Relaxed structures from a DFT study of a Ga vacancy near the interface of pseudomorphic Al0.5Ga0.5N on GaN(0001)

They can include metastable forms and reference structures, such as a clean host or a free molecule. Learned potentials proposed many of the starting structures, and made any amorphous part.

A periodic cell (Al40Ga119N160, charge +2, net moment 1 μB), relaxed in r2SCAN:
319
Lattice="12.7344 0 0 0 11.0283 0 0 0 25.6158" pbc="T T T"
N 6.374 1.848 0.743
N 9.562 1.848 0.688
N 3.19 1.855 0.699
N 1.609 4.603 0.699
N 4.799 4.614 0.743
N 7.982 4.609 0.685
N 11.172 4.604 0.743
N 0.023 7.358 0.702
N 3.191 7.366 0.748
N 6.384 7.374 0.686
N 9.574 7.365 0.73
N 4.78 10.132 0.7
N 7.974 10.124 0.731
N 11.157 10.116 0.69
N 0.018 1.852 0.753
N 1.604 10.131 0.75
Ga 7.979 0.933 1.341
Ga 11.149 0.922 1.334
Ga 3.196 3.688 1.31
Ga 6.405 3.69 1.312
Ga 9.573 3.682 1.33
Ga 7.976 6.449 1.322
Ga 11.165 6.447 1.349
Ga 4.8 6.467 1.314
Ga 0.008 9.196 1.342
Ga 6.373 9.214 1.33
Ga 9.569 9.205 1.342
Ga 1.611 0.94 1.37
Ga 4.769 0.937 1.35
Ga 0.029 3.69 1.368
Ga 1.601 6.429 1.354
Ga 3.197 9.211 1.351
N 7.966 0.94 3.305
N 11.15 0.921 3.301
N 4.752 0.964 3.344
N 3.243 3.713 3.317
N 6.414 3.695 3.306
N 9.585 3.686 3.3
N 1.621 6.401 3.348
N 11.17 6.443 3.312
N 4.807 6.473 3.309
N 7.979 6.455 3.29
N 0.021 9.19 3.314
N 3.196 9.205 3.318
N 6.366 9.227 3.301
N 9.562 9.205 3.304
N 1.626 0.956 3.355
N 0.058 3.688 3.352
Ga 4.838 4.637 3.776
Ga 6.377 1.85 3.917
Ga 9.564 1.848 3.929
Ga 12.73 1.837 3.943
Ga 8.011 4.626 3.913
Ga 11.178 4.606 3.934
Ga 0.028 7.348 3.944
Ga 3.195 7.37 3.923
Ga 6.408 7.395 3.915
Ga 9.578 7.368 3.924
Ga 1.603 10.127 3.938
Ga 4.774 10.142 3.94
Ga 7.972 10.128 3.923
Ga 11.156 10.109 3.934
Ga 3.185 1.918 3.987
Ga 1.664 4.565 3.988
N 9.536 1.843 5.889
N 12.683 1.806 5.896
N 6.332 1.895 5.877
N 7.996 4.629 5.872
N 11.195 4.59 5.896
N 0.073 7.289 5.905
N 3.217 7.331 5.883
N 6.398 7.401 5.873
N 9.581 7.356 5.885
N 1.605 10.135 5.899
N 7.955 10.133 5.884
N 11.153 10.081 5.893
N 4.739 10.201 5.902
N 3.058 2.133 6.058
N 1.793 4.348 6.06
Ga 7.949 0.935 6.528
Ga 11.107 0.886 6.535
Ga 6.456 3.694 6.515
Ga 9.586 3.675 6.529
Ga 11.168 6.428 6.535
Ga 4.829 6.521 6.519
Ga 7.989 6.465 6.523
Ga 0.017 9.164 6.53
Ga 3.182 9.213 6.537
Ga 9.549 9.19 6.527
Ga 6.354 9.258 6.528
Ga 1.519 0.937 6.569
Ga 4.74 1.028 6.558
N 3.022 3.585 6.59
Ga 12.729 3.603 6.569
Ga 1.671 6.369 6.561
N 3.064 3.61 8.165
N 6.331 3.676 8.432
N 4.756 6.416 8.435
N 1.532 0.885 8.498
N 4.742 0.924 8.48
N 7.924 0.919 8.473
N 11.103 0.9 8.482
N 12.676 3.643 8.499
N 9.517 3.67 8.473
N 1.583 6.41 8.483
N 7.944 6.435 8.466
N 11.126 6.421 8.483
N 3.165 9.176 8.479
N 6.34 9.19 8.47
N 9.526 9.184 8.478
N 12.714 9.167 8.476
Ga 4.713 4.566 9.001
Ga 3.124 1.802 9.068
Ga 6.339 1.83 9.12
Ga 9.521 1.831 9.124
Ga 12.68 1.809 9.149
Ga 1.529 4.569 9.068
Ga 7.939 4.606 9.113
Ga 11.1 4.589 9.135
Ga 3.162 7.343 9.122
Ga 12.714 7.337 9.123
Ga 6.363 7.35 9.112
Ga 9.538 7.35 9.124
Ga 1.561 10.078 9.135
Ga 4.754 10.104 9.121
Ga 7.939 10.105 9.123
Ga 11.121 10.092 9.124
N 3.154 1.846 11.012
N 1.58 4.573 11.013
N 4.719 4.569 10.97
N 6.34 1.834 11.057
N 9.527 1.832 11.067
N 12.701 1.823 11.085
N 7.929 4.59 11.052
N 11.113 4.586 11.077
N 3.164 7.341 11.059
N 6.343 7.343 11.05
N 9.527 7.343 11.071
N 12.72 7.34 11.065
N 1.571 10.095 11.076
N 4.754 10.108 11.06
N 7.933 10.102 11.069
N 11.125 10.098 11.069
Ga 1.57 0.912 11.7
Ga 4.744 0.919 11.7
Ga 7.935 0.914 11.709
Ga 11.111 0.904 11.729
Ga 3.154 3.665 11.703
Ga 6.329 3.676 11.678
Ga 9.52 3.666 11.721
Ga 12.712 3.667 11.7
Ga 1.572 6.414 11.702
Ga 4.753 6.41 11.678
Ga 7.936 6.427 11.715
Ga 11.123 6.427 11.713
Ga 3.167 9.181 11.71
Ga 6.342 9.183 11.716
Ga 9.53 9.184 11.712
Ga 12.712 9.177 11.725
N 1.611 0.934 13.644
N 0.018 3.692 13.645
N 6.372 3.695 13.627
N 4.791 6.437 13.626
N 4.722 0.9 13.659
N 7.969 0.934 13.652
N 11.092 0.896 13.683
N 3.135 3.653 13.657
N 9.498 3.654 13.676
N 1.546 6.404 13.661
N 7.91 6.411 13.67
N 11.157 6.448 13.656
N 3.2 9.2 13.651
N 6.317 9.166 13.671
N 9.564 9.205 13.656
N 12.688 9.166 13.68
Al 3.167 1.835 14.262
Ga 6.347 1.839 14.27
Al 9.532 1.834 14.269
Ga 12.721 1.835 14.276
Al 1.576 4.59 14.263
Ga 4.758 4.591 14.275
Al 7.937 4.591 14.259
Ga 11.127 4.592 14.278
Ga 3.171 7.343 14.27
Al 6.348 7.345 14.258
Ga 9.535 7.349 14.281
Al 12.721 7.345 14.265
Ga 1.579 10.105 14.278
Al 4.759 10.107 14.261
Ga 7.942 10.106 14.28
Al 11.126 10.104 14.271
N 3.14 1.82 16.153
N 9.505 1.818 16.159
N 0.02 1.854 16.23
N 6.383 1.857 16.225
N 1.55 4.574 16.154
N 4.792 4.611 16.227
N 7.911 4.574 16.152
N 11.161 4.61 16.232
N 6.32 7.331 16.151
N 12.694 7.33 16.157
N 3.204 7.366 16.225
N 9.568 7.367 16.234
N 1.611 10.126 16.231
N 4.731 10.092 16.153
N 7.976 10.125 16.233
N 11.099 10.088 16.162
Al 1.587 0.921 16.803
Ga 4.756 0.915 16.806
Al 7.951 0.922 16.802
Ga 11.124 0.914 16.808
Ga 3.165 3.671 16.809
Al 6.36 3.678 16.802
Ga 9.53 3.671 16.806
Al 12.729 3.678 16.803
Ga 1.575 6.427 16.807
Al 4.769 6.435 16.802
Ga 7.938 6.427 16.806
Al 11.138 6.435 16.802
Al 3.179 9.192 16.799
Ga 6.347 9.184 16.805
Al 9.544 9.192 16.805
Ga 12.717 9.184 16.808
N 1.623 0.942 18.697
N 7.987 0.943 18.696
N 0.031 3.699 18.697
N 6.396 3.699 18.697
N 4.805 6.456 18.697
N 11.174 6.456 18.697
N 3.214 9.212 18.695
N 9.581 9.213 18.699
N 4.738 0.903 18.766
N 11.106 0.904 18.767
N 3.147 3.66 18.768
N 9.514 3.661 18.766
N 1.556 6.417 18.767
N 7.921 6.417 18.766
N 6.329 9.174 18.765
N 12.699 9.174 18.767
Ga 0.004 1.845 19.338
Al 3.175 1.838 19.337
Ga 6.37 1.846 19.337
Al 9.542 1.839 19.335
Al 1.583 4.595 19.338
Ga 4.779 4.603 19.339
Al 7.95 4.596 19.336
Ga 11.147 4.603 19.337
Ga 3.187 7.36 19.338
Al 6.358 7.353 19.336
Ga 9.555 7.359 19.336
Al 12.727 7.353 19.337
Ga 1.596 10.116 19.338
Al 4.766 10.109 19.335
Ga 7.961 10.117 19.336
Al 11.135 10.11 19.337
N 3.149 1.825 21.235
N 9.518 1.823 21.232
N 1.559 4.581 21.235
N 7.926 4.58 21.233
N 6.333 7.339 21.233
N 12.702 7.338 21.233
N 4.74 10.096 21.233
N 11.111 10.095 21.233
N 0.034 1.862 21.303
N 6.399 1.863 21.304
N 4.809 4.62 21.307
N 11.178 4.619 21.303
N 3.216 7.378 21.305
N 9.585 7.376 21.302
N 1.625 10.134 21.305
N 7.991 10.134 21.302
Al 1.597 0.928 21.871
Ga 4.768 0.921 21.865
Al 7.966 0.929 21.867
Ga 11.138 0.92 21.867
Al 0.007 3.684 21.87
Ga 3.177 3.678 21.867
Al 6.375 3.685 21.868
Ga 9.547 3.678 21.864
Ga 1.585 6.435 21.867
Al 4.781 6.444 21.869
Ga 7.954 6.436 21.862
Al 11.152 6.441 21.869
Al 3.189 9.201 21.872
Ga 6.359 9.194 21.864
Al 9.558 9.2 21.866
Ga 12.729 9.191 21.868
N 4.746 0.91 23.835
N 11.119 0.909 23.836
N 1.634 0.95 23.774
N 8.002 0.951 23.769
N 0.047 3.704 23.773
N 3.159 3.667 23.84
N 6.413 3.706 23.774
N 9.53 3.667 23.832
N 1.567 6.421 23.836
N 7.934 6.425 23.83
N 4.818 6.467 23.775
N 11.191 6.462 23.772
N 3.225 9.222 23.777
N 6.338 9.185 23.833
N 9.595 9.222 23.767
N 12.711 9.178 23.837
Al 3.187 1.845 24.399
Ga 6.378 1.846 24.387
Al 9.559 1.846 24.396
Ga 0.014 1.851 24.399
Al 1.597 4.603 24.4
Ga 4.791 4.61 24.381
Al 7.973 4.606 24.391
Ga 11.162 4.606 24.393
Al 0.01 7.359 24.405
Ga 3.191 7.367 24.391
Al 6.377 7.367 24.391
Ga 9.569 7.366 24.384
Ga 1.602 10.125 24.398
Al 4.779 10.121 24.402
Ga 7.973 10.122 24.385
Al 11.15 10.116 24.399

A periodic cell (Al40Ga119N160, charge +2, net moment 1 μB), relaxed in r2SCAN:
319
Lattice="12.7344 0 0 0 11.0283 0 0 0 25.6158" pbc="T T T"
N 0.013 1.843 0.738
N 3.19 1.812 0.671
N 6.386 1.816 0.717
N 9.565 1.829 0.684
N 1.598 4.587 0.686
N 7.989 4.589 0.681
N 11.173 4.584 0.746
N 0.016 7.334 0.697
N 3.18 7.347 0.738
N 6.384 7.346 0.679
N 9.569 7.342 0.729
N 1.599 10.099 0.723
N 4.783 10.093 0.676
N 7.975 10.097 0.725
N 11.154 10.1 0.683
N 4.79 4.583 0.778
Ga 1.599 0.905 1.344
Ga 4.781 0.898 1.32
Ga 7.988 0.904 1.334
Ga 11.155 0.906 1.332
Ga 3.154 3.631 1.287
Ga 6.427 3.646 1.281
Ga 9.579 3.66 1.333
Ga 7.974 6.426 1.324
Ga 4.789 6.466 1.291
Ga 0.005 9.175 1.332
Ga 3.192 9.195 1.34
Ga 6.375 9.186 1.324
Ga 9.572 9.183 1.339
Ga 0.031 3.673 1.377
Ga 1.593 6.409 1.356
Ga 11.161 6.426 1.35
N 1.599 0.905 3.288
N 4.798 0.898 3.273
N 7.983 0.905 3.298
N 11.16 0.909 3.298
N 3.198 3.627 3.296
N 6.415 3.653 3.3
N 9.586 3.665 3.307
N 4.784 6.435 3.312
N 7.97 6.419 3.297
N 11.158 6.417 3.313
N 0.008 9.165 3.296
N 3.193 9.183 3.301
N 6.376 9.168 3.293
N 9.566 9.176 3.3
N 0.073 3.683 3.369
N 1.611 6.384 3.35
Ga 4.793 4.567 3.492
Ga 0.021 1.821 3.937
Ga 6.379 1.797 3.897
Ga 9.574 1.821 3.928
Ga 8.004 4.591 3.912
Ga 11.186 4.585 3.943
Ga 0.009 7.336 3.939
Ga 6.391 7.343 3.919
Ga 9.569 7.342 3.927
Ga 3.175 7.359 3.92
Ga 1.59 10.103 3.926
Ga 4.787 10.099 3.928
Ga 7.974 10.09 3.91
Ga 11.157 10.097 3.927
Ga 3.201 1.78 3.984
Ga 1.686 4.557 4.025
N 3.183 1.699 5.848
N 0 1.831 5.894
N 6.377 1.805 5.861
N 9.556 1.828 5.891
N 7.983 4.589 5.88
N 11.215 4.583 5.908
N 6.355 7.301 5.887
N 9.547 7.329 5.891
N 12.732 7.325 5.899
N 3.156 7.375 5.882
N 1.555 10.081 5.88
N 4.8 10.077 5.885
N 7.966 10.078 5.875
N 11.137 10.096 5.887
N 1.801 4.547 6.158
Ga 1.612 0.923 6.492
Ga 4.735 0.924 6.497
Ga 7.991 0.867 6.522
Ga 11.153 0.903 6.528
Ga 9.628 3.656 6.53
Ga 7.968 6.427 6.545
Ga 11.143 6.422 6.544
Ga 6.377 9.202 6.53
Ga 9.56 9.172 6.528
Ga 12.72 9.182 6.531
Ga 3.162 9.257 6.517
Ga 6.653 3.485 6.616
Ga 0.05 3.622 6.596
Ga 1.584 6.49 6.588
Ga 4.724 6.699 6.629
N 3.07 4.239 6.801
N 3.047 3.864 8.203
N 1.549 0.938 8.458
N 7.934 0.934 8.471
N 11.115 0.933 8.479
N 4.753 0.951 8.454
N 6.325 3.696 8.455
N 9.515 3.689 8.475
N 12.682 3.686 8.522
N 7.937 6.448 8.485
N 11.117 6.446 8.494
N 1.552 6.5 8.514
N 4.752 6.482 8.495
N 3.163 9.219 8.472
N 6.349 9.207 8.477
N 9.53 9.201 8.481
N 12.707 9.216 8.482
Ga 3.137 1.87 8.986
Ga 4.717 4.631 9.05
Ga 6.334 1.825 9.131
Ga 9.531 1.848 9.126
Ga 12.702 1.84 9.136
Ga 7.948 4.627 9.14
Ga 11.097 4.613 9.145
Ga 1.49 4.669 9.129
Ga 6.374 7.387 9.148
Ga 9.534 7.372 9.135
Ga 12.687 7.398 9.146
Ga 1.564 10.135 9.118
Ga 4.752 10.137 9.114
Ga 7.944 10.121 9.129
Ga 11.119 10.129 9.126
Ga 3.134 7.405 9.161
N 3.159 1.897 10.967
N 4.733 4.609 10.999
N 6.344 1.859 11.063
N 9.528 1.857 11.069
N 12.705 1.854 11.079
N 1.568 4.623 11.055
N 7.931 4.614 11.068
N 11.109 4.614 11.087
N 3.159 7.377 11.088
N 6.347 7.373 11.076
N 9.523 7.368 11.081
N 12.708 7.378 11.085
N 1.571 10.133 11.068
N 4.755 10.138 11.058
N 7.934 10.126 11.074
N 11.121 10.129 11.072
Ga 7.939 0.937 11.714
Ga 11.117 0.933 11.728
Ga 1.581 0.953 11.681
Ga 4.735 0.954 11.687
Ga 3.153 3.698 11.702
Ga 6.332 3.698 11.693
Ga 9.522 3.687 11.732
Ga 12.707 3.692 11.712
Ga 4.752 6.448 11.7
Ga 1.562 6.459 11.73
Ga 7.937 6.452 11.733
Ga 11.118 6.455 11.726
Ga 3.164 9.223 11.716
Ga 6.34 9.217 11.726
Ga 9.531 9.21 11.718
Ga 12.712 9.218 11.729
N 1.615 0.96 13.633
N 6.373 3.714 13.637
N 4.789 6.461 13.643
N 4.719 0.924 13.652
N 11.094 0.917 13.683
N 7.97 0.954 13.656
N 0.015 3.712 13.654
N 3.135 3.676 13.657
N 9.498 3.673 13.684
N 1.543 6.431 13.681
N 7.91 6.43 13.683
N 11.156 6.468 13.666
N 3.199 9.226 13.656
N 6.316 9.189 13.679
N 9.564 9.224 13.661
N 12.688 9.192 13.684
Al 3.167 1.857 14.261
Ga 6.346 1.856 14.271
Al 9.533 1.852 14.273
Ga 12.723 1.854 14.275
Al 1.575 4.611 14.267
Ga 4.757 4.61 14.28
Al 7.937 4.609 14.268
Ga 11.126 4.611 14.286
Ga 3.17 7.369 14.279
Al 6.348 7.367 14.267
Ga 9.534 7.369 14.29
Al 12.718 7.37 14.273
Ga 1.579 10.133 14.277
Al 4.758 10.131 14.262
Ga 7.943 10.126 14.285
Al 11.126 10.125 14.273
N 3.139 1.833 16.152
N 9.505 1.83 16.162
N 0.021 1.865 16.229
N 6.383 1.868 16.226
N 1.55 4.586 16.157
N 4.792 4.623 16.231
N 7.91 4.586 16.158
N 11.16 4.622 16.237
N 6.32 7.344 16.157
N 12.691 7.345 16.163
N 3.204 7.381 16.232
N 9.567 7.379 16.24
N 1.611 10.141 16.231
N 4.731 10.106 16.154
N 7.976 10.137 16.236
N 11.098 10.101 16.163
Al 1.587 0.934 16.803
Ga 4.755 0.928 16.808
Al 7.95 0.933 16.803
Ga 11.125 0.925 16.808
Ga 3.164 3.682 16.81
Al 6.359 3.689 16.805
Ga 9.53 3.682 16.81
Al 12.729 3.688 16.803
Ga 1.574 6.439 16.809
Al 4.768 6.446 16.805
Ga 7.937 6.438 16.81
Al 11.137 6.446 16.806
Al 3.178 9.205 16.8
Ga 6.346 9.197 16.807
Al 9.544 9.203 16.807
Ga 12.717 9.198 16.809
N 1.623 0.946 18.696
N 7.987 0.946 18.696
N 0.031 3.703 18.696
N 6.395 3.702 18.698
N 4.804 6.458 18.698
N 11.172 6.459 18.698
N 3.213 9.216 18.694
N 9.58 9.216 18.699
N 4.738 0.907 18.766
N 11.106 0.907 18.765
N 3.147 3.663 18.767
N 9.513 3.664 18.767
N 1.556 6.42 18.767
N 7.92 6.42 18.769
N 6.329 9.176 18.765
N 12.698 9.178 18.766
Ga 0.003 1.848 19.335
Al 3.174 1.841 19.336
Ga 6.37 1.849 19.337
Al 9.542 1.841 19.334
Al 1.583 4.597 19.336
Ga 4.778 4.605 19.339
Al 7.95 4.597 19.337
Ga 11.146 4.605 19.335
Ga 3.186 7.362 19.336
Al 6.357 7.354 19.337
Ga 9.554 7.362 19.336
Al 12.726 7.355 19.335
Ga 1.595 10.119 19.334
Al 4.766 10.111 19.332
Ga 7.961 10.119 19.334
Al 11.134 10.112 19.335
N 3.148 1.82 21.232
N 9.518 1.818 21.229
N 1.559 4.575 21.232
N 7.925 4.574 21.234
N 6.331 7.331 21.233
N 12.7 7.331 21.229
N 4.74 10.089 21.227
N 11.109 10.09 21.229
N 0.032 1.857 21.298
N 6.4 1.858 21.303
N 4.808 4.614 21.306
N 11.176 4.614 21.299
N 3.216 7.369 21.302
N 9.585 7.37 21.301
N 1.623 10.127 21.299
N 7.992 10.127 21.298
Al 1.594 0.921 21.863
Ga 4.768 0.912 21.857
Al 7.968 0.921 21.861
Ga 11.137 0.914 21.863
Al 0.005 3.678 21.864
Ga 3.176 3.672 21.865
Al 6.374 3.679 21.868
Ga 9.548 3.671 21.862
Ga 1.583 6.429 21.861
Al 4.78 6.435 21.869
Ga 7.954 6.429 21.86
Al 11.15 6.434 21.867
Al 3.188 9.193 21.862
Ga 6.36 9.187 21.858
Al 9.558 9.193 21.863
Ga 12.726 9.184 21.863
N 1.629 0.935 23.762
N 4.748 0.891 23.822
N 8.006 0.934 23.761
N 11.118 0.895 23.829
N 0.044 3.693 23.764
N 3.158 3.652 23.84
N 6.41 3.694 23.777
N 9.53 3.652 23.829
N 1.562 6.408 23.829
N 4.815 6.448 23.779
N 7.935 6.41 23.827
N 11.188 6.446 23.77
N 3.223 9.205 23.763
N 6.341 9.166 23.823
N 9.595 9.206 23.763
N 12.706 9.161 23.829
Ga 0.011 1.84 24.391
Al 3.186 1.822 24.383
Ga 6.381 1.825 24.37
Al 9.56 1.831 24.393
Al 1.591 4.591 24.391
Ga 4.786 4.591 24.387
Al 7.976 4.591 24.386
Ga 11.162 4.591 24.393
Al 0.006 7.344 24.401
Al 6.378 7.349 24.384
Ga 3.183 7.354 24.382
Ga 9.568 7.351 24.383
Ga 1.599 10.107 24.382
Al 4.779 10.099 24.387
Ga 7.974 10.105 24.379
Al 11.149 10.103 24.394

A periodic cell (Al40Ga119N160, charge +4, net moment 1 μB), relaxed in HSE06:
319
Lattice="12.7344 0 0 0 11.0283 0 0 0 25.6158" pbc="T T T"
N 3.19 1.817 0.675
N 6.389 1.821 0.713
N 9.565 1.838 0.682
N 0.012 1.85 0.735
N 1.593 4.598 0.684
N 7.992 4.598 0.676
N 11.17 4.594 0.74
N 0.013 7.345 0.692
N 3.18 7.36 0.73
N 6.389 7.357 0.674
N 9.57 7.352 0.723
N 1.598 10.107 0.722
N 4.784 10.099 0.675
N 7.978 10.107 0.721
N 11.153 10.11 0.681
N 4.794 4.594 0.8
Ga 3.15 3.643 1.241
Ga 1.591 0.91 1.314
Ga 4.79 0.903 1.287
Ga 7.992 0.911 1.316
Ga 11.152 0.915 1.313
Ga 6.44 3.648 1.257
Ga 0.021 3.681 1.349
Ga 9.579 3.669 1.312
Ga 1.591 6.427 1.323
Ga 7.978 6.435 1.303
Ga 11.158 6.435 1.329
Ga 4.792 6.49 1.264
Ga 0.001 9.185 1.31
Ga 3.191 9.205 1.319
Ga 6.381 9.196 1.302
Ga 9.573 9.19 1.321
N 1.597 0.917 3.286
N 4.8 0.908 3.269
N 7.983 0.918 3.292
N 11.161 0.923 3.294
N 3.196 3.648 3.29
N 6.418 3.661 3.291
N 9.584 3.676 3.297
N 1.61 6.409 3.334
N 7.971 6.43 3.287
N 11.157 6.43 3.303
N 4.785 6.455 3.301
N 0.008 9.181 3.29
N 3.194 9.197 3.298
N 6.379 9.185 3.286
N 9.568 9.188 3.292
N 0.064 3.693 3.358
Ga 4.804 4.589 3.403
Ga 0.013 1.837 3.916
Ga 3.203 1.806 3.852
Ga 6.388 1.813 3.875
Ga 9.573 1.837 3.908
Ga 1.666 4.587 3.949
Ga 8.004 4.604 3.889
Ga 11.176 4.601 3.917
Ga 0.002 7.352 3.909
Ga 3.18 7.37 3.893
Ga 6.398 7.357 3.889
Ga 9.568 7.355 3.908
Ga 1.588 10.108 3.896
Ga 4.792 10.102 3.898
Ga 7.98 10.104 3.889
Ga 11.153 10.111 3.907
N 3.186 1.583 5.792
N 6.377 1.819 5.86
N 9.557 1.848 5.882
N 0.001 1.856 5.895
N 7.984 4.607 5.868
N 11.202 4.604 5.893
N 6.374 7.34 5.87
N 9.549 7.345 5.881
N 12.727 7.348 5.881
N 3.16 7.39 5.875
N 1.566 10.111 5.875
N 4.791 10.1 5.88
N 7.975 10.099 5.864
N 11.137 10.116 5.878
N 1.776 4.551 6.103
Ga 1.534 0.904 6.525
Ga 4.818 0.897 6.525
Ga 8.01 0.876 6.516
Ga 11.138 0.915 6.523
Ga 9.624 3.675 6.519
Ga 7.976 6.442 6.535
Ga 11.135 6.439 6.533
Ga 6.403 9.225 6.513
Ga 9.562 9.181 6.519
Ga 12.706 9.2 6.517
Ga 3.159 9.268 6.517
Ga 6.695 3.488 6.613
Ga 12.725 3.644 6.595
Ga 1.568 6.56 6.58
Ga 4.758 6.799 6.625
N 2.971 4.3 6.746
N 3.004 4.107 7.997
N 6.332 3.677 8.445
N 1.551 0.93 8.474
N 4.772 0.926 8.467
N 7.936 0.931 8.467
N 11.12 0.931 8.475
N 9.51 3.684 8.466
N 12.66 3.673 8.516
N 7.94 6.441 8.475
N 11.114 6.441 8.484
N 1.544 6.506 8.494
N 4.759 6.486 8.475
N 3.165 9.214 8.473
N 6.365 9.197 8.463
N 9.532 9.199 8.473
N 12.697 9.21 8.468
Ga 4.783 4.649 9.038
Ga 9.533 1.847 9.13
Ga 7.961 4.627 9.148
Ga 1.42 4.685 9.124
Ga 9.533 7.371 9.137
Ga 12.666 7.396 9.15
Ga 1.539 10.079 9.14
Ga 4.785 10.073 9.136
Ga 7.957 10.119 9.136
Ga 11.11 10.128 9.133
Ga 3.159 1.53 9.214
Ga 6.36 1.821 9.159
Ga 12.683 1.84 9.165
Ga 11.075 4.615 9.154
Ga 3.135 7.394 9.169
Ga 6.395 7.382 9.155
N 1.572 4.603 11.03
N 4.724 4.589 10.97
N 3.164 1.843 11.057
N 6.344 1.845 11.075
N 9.53 1.849 11.068
N 12.707 1.842 11.091
N 7.929 4.604 11.067
N 11.108 4.604 11.087
N 3.158 7.364 11.084
N 6.347 7.359 11.073
N 9.523 7.359 11.077
N 12.709 7.364 11.079
N 1.569 10.117 11.075
N 4.759 10.12 11.066
N 7.934 10.117 11.075
N 11.123 10.119 11.072
Ga 1.546 0.918 11.749
Ga 7.95 0.924 11.732
Ga 11.109 0.921 11.746
Ga 3.151 3.692 11.711
Ga 6.336 3.687 11.706
Ga 9.521 3.677 11.746
Ga 12.702 3.683 11.727
Ga 1.561 6.447 11.738
Ga 4.753 6.438 11.707
Ga 7.94 6.441 11.745
Ga 11.115 6.445 11.737
Ga 3.165 9.206 11.738
Ga 6.351 9.197 11.746
Ga 9.532 9.199 11.729
Ga 12.703 9.199 11.748
Ga 4.775 0.916 11.757
N 6.37 3.704 13.639
N 4.788 6.446 13.64
N 1.608 0.943 13.667
N 4.727 0.908 13.685
N 7.97 0.944 13.663
N 11.094 0.909 13.69
N 0.015 3.702 13.657
N 3.136 3.664 13.653
N 9.499 3.664 13.688
N 1.545 6.418 13.678
N 7.911 6.421 13.686
N 11.155 6.458 13.668
N 3.199 9.214 13.665
N 6.319 9.178 13.687
N 9.564 9.215 13.665
N 12.689 9.181 13.69
Al 3.166 1.846 14.285
Al 9.532 1.843 14.29
Ga 12.717 1.848 14.304
Ga 6.356 1.851 14.3
Al 1.573 4.599 14.281
Ga 4.758 4.601 14.297
Al 7.936 4.601 14.281
Ga 11.126 4.604 14.302
Ga 3.172 7.355 14.296
Al 6.348 7.353 14.28
Ga 9.536 7.362 14.305
Al 12.715 7.357 14.287
Ga 1.578 10.114 14.309
Al 4.759 10.111 14.292
Ga 7.947 10.117 14.304
Al 11.123 10.114 14.289
N 3.141 1.828 16.166
N 9.506 1.824 16.172
N 0.018 1.86 16.244
N 6.384 1.862 16.241
N 1.551 4.579 16.164
N 4.79 4.615 16.238
N 7.911 4.579 16.165
N 11.16 4.615 16.244
N 6.32 7.336 16.165
N 12.693 7.337 16.17
N 3.203 7.371 16.238
N 9.566 7.372 16.247
N 1.611 10.131 16.247
N 4.732 10.097 16.172
N 7.975 10.13 16.246
N 11.099 10.094 16.172
Al 1.588 0.928 16.819
Ga 4.755 0.92 16.824
Al 7.954 0.927 16.819
Ga 11.122 0.917 16.824
Ga 3.163 3.676 16.827
Al 6.361 3.685 16.82
Ga 9.529 3.675 16.822
Al 12.73 3.684 16.818
Ga 1.573 6.431 16.823
Al 4.77 6.439 16.818
Ga 7.936 6.431 16.822
Al 11.138 6.44 16.817
Al 3.179 9.196 16.819
Ga 6.347 9.187 16.823
Al 9.546 9.198 16.819
Ga 12.714 9.188 16.825
N 1.622 0.943 18.707
N 7.986 0.943 18.707
N 0.031 3.7 18.707
N 6.394 3.7 18.709
N 4.804 6.454 18.708
N 11.172 6.456 18.705
N 3.212 9.21 18.707
N 9.58 9.213 18.707
N 4.739 0.905 18.777
N 11.107 0.904 18.775
N 3.148 3.661 18.778
N 9.514 3.662 18.775
N 1.557 6.417 18.775
N 7.921 6.417 18.776
N 6.33 9.173 18.775
N 12.699 9.175 18.775
Ga 0.004 1.846 19.343
Al 3.173 1.838 19.346
Ga 6.372 1.847 19.345
Al 9.542 1.838 19.341
Al 1.582 4.594 19.346
Ga 4.779 4.603 19.349
Al 7.949 4.594 19.345
Ga 11.147 4.604 19.342
Ga 3.188 7.358 19.345
Al 6.357 7.35 19.344
Ga 9.556 7.36 19.342
Al 12.724 7.351 19.342
Ga 1.595 10.117 19.343
Al 4.765 10.107 19.341
Ga 7.963 10.116 19.341
Al 11.133 10.109 19.342
N 3.15 1.822 21.243
N 9.52 1.82 21.235
N 1.561 4.576 21.242
N 7.926 4.575 21.241
N 6.332 7.332 21.241
N 12.701 7.333 21.236
N 4.742 10.09 21.235
N 11.11 10.091 21.236
N 0.031 1.858 21.305
N 6.399 1.859 21.311
N 4.807 4.614 21.317
N 11.176 4.614 21.304
N 3.216 7.369 21.311
N 9.584 7.37 21.305
N 1.623 10.128 21.306
N 7.991 10.127 21.303
Al 1.595 0.922 21.863
Ga 4.768 0.913 21.856
Al 7.97 0.922 21.859
Ga 11.136 0.914 21.86
Al 0.006 3.679 21.863
Ga 3.176 3.672 21.866
Al 6.376 3.681 21.869
Ga 9.548 3.671 21.859
Ga 1.581 6.43 21.86
Al 4.782 6.437 21.87
Ga 7.955 6.43 21.857
Al 11.151 6.436 21.865
Al 3.189 9.195 21.861
Ga 6.361 9.188 21.855
Al 9.56 9.194 21.861
Ga 12.725 9.185 21.86
N 1.629 0.939 23.767
N 4.749 0.895 23.826
N 8.007 0.938 23.763
N 11.119 0.9 23.83
N 0.043 3.696 23.767
N 6.41 3.699 23.784
N 9.532 3.656 23.829
N 1.562 6.414 23.831
N 7.937 6.415 23.827
N 4.815 6.451 23.787
N 11.187 6.451 23.77
N 3.223 9.21 23.765
N 6.343 9.172 23.825
N 9.595 9.21 23.765
N 12.706 9.168 23.83
N 3.16 3.658 23.851
Ga 0.009 1.845 24.376
Al 3.186 1.824 24.372
Ga 6.385 1.828 24.355
Al 9.561 1.836 24.383
Al 1.587 4.598 24.378
Ga 4.79 4.598 24.375
Al 7.979 4.598 24.374
Ga 11.16 4.597 24.379
Al 0.003 7.35 24.389
Ga 3.183 7.36 24.366
Al 6.382 7.356 24.372
Ga 9.569 7.357 24.37
Ga 1.598 10.11 24.368
Al 4.78 10.102 24.376
Ga 7.976 10.11 24.367
Al 11.148 10.109 24.384
